{"compound": "zinc sulfide Zn2S3", "space_group": "P2_1, no. 4", "method": "r2SCAN+rVV10", "formation energy from the elements [eV atom⁻¹]": -0.7}
{"compound": "manganese gallium arsenide MnGa3As4", "space_group": "P-43m, no. 215", "method": "r²SCAN", "formation energy from the elements [eV atom⁻¹]": -0.3}
{"compound": "rhombohedral Sb2Te3", "space_group": "R-3m", "method": "vdW-DF3-opt2", "formation energy from the elements [eV atom⁻¹]": -0.1, "measured": "formation enthalpy -56.5 kJ/mol (rhombohedral, 298 K)"}
{"compound": "Ag2Zn intermetallic", "space_group": "P-3m1, no. 164", "system": "spin-restricted", "method": "r2SCAN+rVV10", "formation energy from the elements [eV atom⁻¹]": 0.0}
{"compound": "MnTa3Nb8V4S8", "space_group": "P4mm, no. 99", "method": "r2SCAN+rVV10", "formation energy from the elements [eV atom⁻¹]": -0.7}
{"compound": "magnesium oxide Mg2O", "space_group": "Fd-3m, no. 227", "method": "r²SCAN", "formation energy from the elements [eV atom⁻¹]": -1.7}
{"compound": "tin molybdenum nitride SnMoN2", "space_group": "Aem2, no. 39", "method": "r2SCAN+rVV10", "formation energy from the elements [eV atom⁻¹]": -0.3}
{"compound": "Y2CoTi2N5", "space_group": "R-3m", "method": "r²SCAN", "formation energy from the elements [eV atom⁻¹]": -1.4}
{"compound": "Fe2CuAl3 intermetallic", "space_group": "P4/mmm, no. 123", "method": "PBEsol", "formation energy from the elements [eV atom⁻¹]": -0.3}
{"compound": "tin germanide Sn3Ge5", "space_group": "P-3, no. 147", "method": "r²SCAN", "formation energy from the elements [eV atom⁻¹]": 0.1}
{"compound": "copper ruthenium oxide CuRuO2", "space_group": "P2_1/m, no. 11", "method": "r²SCAN", "formation energy from the elements [eV atom⁻¹]": -0.8}
{"compound": "yttrium zinc nickel selenide Y2ZnNiSe5", "space_group": "R3m, no. 160", "method": "r2SCAN+rVV10", "formation energy from the elements [eV atom⁻¹]": -1.4}
{"compound": "NiSeO3", "space_group": "Pnma", "method": "r2SCAN+U", "formation energy from the elements [eV atom⁻¹]": -1.1, "measured": "NiSeO3 (phase not stated): formation enthalpy -135.6 kcal/mol, or -1.176 eV/atom (298 K)"}
{"compound": "aluminum tantalum tungsten oxide AlTaWO7", "space_group": "P2_1/c, no. 14", "system": "spin-restricted", "method": "r2SCAN+rVV10", "formation energy from the elements [eV atom⁻¹]": -2.9}
{"compound": "Ni2WO5", "space_group": "C2/m", "method": "r2SCAN+U", "formation energy from the elements [eV atom⁻¹]": -1.7}
{"compound": "CaCl2F8", "space_group": "I422, no. 97", "method": "r²SCAN", "formation energy from the elements [eV atom⁻¹]": -1.6}
{"compound": "SrFe2SiO5", "space_group": "P-1, no. 2", "method": "r2SCAN+U", "formation energy from the elements [eV atom⁻¹]": -2.4}
{"compound": "orthorhombic GdTiO3", "method": "r2SCAN+U", "formation energy from the elements [eV atom⁻¹]": -3.5}
{"compound": "strontium cobalt silicide SrCoSi", "space_group": "P4/nmm, no. 129", "method": "PBEsol", "formation energy from the elements [eV atom⁻¹]": -0.5}
{"compound": "rhodium niobium oxide RhNbO4", "space_group": "P-42_1m, no. 113", "method": "r²SCAN", "formation energy from the elements [eV atom⁻¹]": -2.1}
{"compound": "Sr3Ta3Ni4 intermetallic", "space_group": "R-3m, no. 166", "method": "r²SCAN", "formation energy from the elements [eV atom⁻¹]": 0.1}
{"compound": "beryllium indium oxide Be3In2O4", "space_group": "Cmm2, no. 35", "method": "r²SCAN", "formation energy from the elements [eV atom⁻¹]": -2.3}
{"compound": "tin germanide SnGe2", "space_group": "P-3, no. 147", "method": "r²SCAN", "formation energy from the elements [eV atom⁻¹]": 0.1}
{"compound": "PtAu2MoO6", "space_group": "C2/c", "method": "r²SCAN", "formation energy from the elements [eV atom⁻¹]": -0.9}
{"compound": "manganese tin vanadium oxide MnSnVO6", "space_group": "P2_1/c, no. 14", "method": "r2SCAN+U", "formation energy from the elements [eV atom⁻¹]": -2.1}
{"compound": "silver aluminum phosphide Ag3AlP2", "space_group": "P1, no. 1", "method": "r2SCAN+rVV10", "formation energy from the elements [eV atom⁻¹]": -0.2}
{"compound": "SbTe3", "space_group": "C2/m, no. 12", "method": "r2SCAN+rVV10", "formation energy from the elements [eV atom⁻¹]": -0.1}
{"compound": "cubic Ca2Sn", "space_group": "Fm-3m, no. 225", "method": "r²SCAN", "formation energy from the elements [eV atom⁻¹]": -0.8}
{"compound": "Y3CuAs2O2", "space_group": "P6_3mc, no. 186", "method": "r2SCAN+rVV10", "formation energy from the elements [eV atom⁻¹]": -2.3}
{"compound": "Sr3O2", "space_group": "P21/c", "method": "r²SCAN", "formation energy from the elements [eV atom⁻¹]": -2.3}
{"compound": "BiSiSe3", "space_group": "R-3, no. 148", "method": "r2SCAN+rVV10", "formation energy from the elements [eV atom⁻¹]": -0.5}
{"compound": "gallium titanium oxide Ga5TiO4", "space_group": "C2/m, no. 12", "method": "r²SCAN", "formation energy from the elements [eV atom⁻¹]": -1.6}